{"formula": "potassium lutetium diphosphate", "sg": "No. 14", "xc": "r2SCAN shifted to the HSE06 gap", "photon energy hν at the 1 per micron onset of direct absorption [eV]": 7.75, "computed offset of the absorption onset above the band gap [eV]": 0.82, "photon energy hν at the 10 per micron onset of direct absorption [eV]": 8.72, "coefficient of direct absorption for 589 nm light [per μm]": 0.00, "ideal solar cell efficiency for a 0.5 μm thick absorber with direct absorption only [%]": 0.0}
{"formula": "cobalt tantalate", "sg": "No. 136", "xc": "r2SCAN+U shifted to the HSE06 gap", "photon energy hν at the 1 per micron onset of direct absorption [eV]": 3.98, "computed offset of the absorption onset above the band gap [eV]": 0.04, "photon energy hν at the 10 per micron onset of direct absorption [eV]": 4.49, "coefficient of direct absorption for 589 nm light [per μm]": 0.00, "ideal solar cell efficiency for a 0.5 μm thick absorber with direct absorption only [%]": 0.0}
{"formula": "NaBrCl3", "sg": "P1", "xc": "r2SCAN+rVV10 shifted to the HSE06 gap", "photon energy hν at the 1 per micron onset of direct absorption [eV]": 3.60, "computed offset of the absorption onset above the band gap [eV]": 0.29, "photon energy hν at the 10 per micron onset of direct absorption [eV]": 3.98, "coefficient of direct absorption for 589 nm light [per μm]": 0.00, "ideal solar cell efficiency for a 0.5 μm thick absorber with direct absorption only [%]": 0.9}
{"formula": "C14H14CoN2O4", "sg": "No. 2", "xc": "r2SCAN+rVV10 shifted to the HSE06 gap", "photon energy hν at the 1 per micron onset of direct absorption [eV]": 3.03, "computed offset of the absorption onset above the band gap [eV]": 0.13, "photon energy hν at the 10 per micron onset of direct absorption [eV]": 3.11, "coefficient of direct absorption for 589 nm light [per μm]": 0.00, "ideal solar cell efficiency for a 0.5 μm thick absorber with direct absorption only [%]": 4.1}
{"formula": "rhombohedral gadolinium oxyfluoride", "xc": "r2SCAN shifted to the HSE06 gap", "photon energy hν at the 1 per micron onset of direct absorption [eV]": 6.39, "computed offset of the absorption onset above the band gap [eV]": 0.01, "photon energy hν at the 10 per micron onset of direct absorption [eV]": 6.70, "coefficient of direct absorption for 589 nm light [per μm]": 0.00, "ideal solar cell efficiency for a 0.5 μm thick absorber with direct absorption only [%]": 0.0}
{"formula": "cesium zinc phosphate", "sg": "No. 62", "xc": "r2SCAN shifted to the HSE06 gap", "photon energy hν at the 1 per micron onset of direct absorption [eV]": 6.87, "computed offset of the absorption onset above the band gap [eV]": 0.89, "photon energy hν at the 10 per micron onset of direct absorption [eV]": 7.61, "coefficient of direct absorption for 589 nm light [per μm]": 0.00, "ideal solar cell efficiency for a 0.5 μm thick absorber with direct absorption only [%]": 0.0}
{"formula": "Li2NaBO3", "sg": "No. 14", "xc": "r2SCAN shifted to the HSE06 gap", "photon energy hν at the 1 per micron onset of direct absorption [eV]": 6.73, "computed offset of the absorption onset above the band gap [eV]": 0.83, "photon energy hν at the 10 per micron onset of direct absorption [eV]": 7.79, "coefficient of direct absorption for 589 nm light [per μm]": 0.00, "ideal solar cell efficiency for a 0.5 μm thick absorber with direct absorption only [%]": 0.0}
{"formula": "HgCs3H5", "sg": "No. 140", "xc": "r2SCAN shifted to the HSE06 gap", "photon energy hν at the 1 per micron onset of direct absorption [eV]": 3.89, "computed offset of the absorption onset above the band gap [eV]": 0.19, "photon energy hν at the 10 per micron onset of direct absorption [eV]": 4.73, "coefficient of direct absorption for 589 nm light [per μm]": 0.00, "ideal solar cell efficiency for a 0.5 μm thick absorber with direct absorption only [%]": 0.2}
{"formula": "Fe5K17O16", "sg": "No. 8", "xc": "r2SCAN+U shifted to the HSE06 gap", "photon energy hν at the 1 per micron onset of direct absorption [eV]": 3.53, "computed offset of the absorption onset above the band gap [eV]": 0.15, "photon energy hν at the 10 per micron onset of direct absorption [eV]": 4.65, "coefficient of direct absorption for 589 nm light [per μm]": 0.00, "ideal solar cell efficiency for a 0.5 μm thick absorber with direct absorption only [%]": 1.0}
{"formula": "MoBe2TlF8", "sg": "No. 148", "xc": "r2SCAN+U shifted to the HSE06 gap", "photon energy hν at the 1 per micron onset of direct absorption [eV]": 5.43, "computed offset of the absorption onset above the band gap [eV]": 0.82, "photon energy hν at the 10 per micron onset of direct absorption [eV]": 6.43, "coefficient of direct absorption for 589 nm light [per μm]": 0.00, "ideal solar cell efficiency for a 0.5 μm thick absorber with direct absorption only [%]": 0.0}
{"formula": "TaCs2SeCl5", "sg": "No. 107", "xc": "r2SCAN+rVV10 shifted to the HSE06 gap", "photon energy hν at the 1 per micron onset of direct absorption [eV]": 3.42, "computed offset of the absorption onset above the band gap [eV]": 0.53, "photon energy hν at the 10 per micron onset of direct absorption [eV]": 3.47, "coefficient of direct absorption for 589 nm light [per μm]": 0.00, "ideal solar cell efficiency for a 0.5 μm thick absorber with direct absorption only [%]": 2.2}
{"formula": "lithium formate monohydrate (CH3LiO3)", "xc": "r2SCAN+rVV10 shifted to the HSE06 gap", "photon energy hν at the 1 per micron onset of direct absorption [eV]": 7.27, "computed offset of the absorption onset above the band gap [eV]": 0.05, "photon energy hν at the 10 per micron onset of direct absorption [eV]": 7.65, "coefficient of direct absorption for 589 nm light [per μm]": 0.00, "ideal solar cell efficiency for a 0.5 μm thick absorber with direct absorption only [%]": 0.0}